DFT results

1. Ca-Au-Ga compound Ca₂Au₃Ga₂ in Cmcm, (112) surface plane: PBEsol work function 3.66 eV
2. La₂InO (lanthanum indium oxide) in Cmcm, (101) surface plane: r²SCAN work function 3.15 eV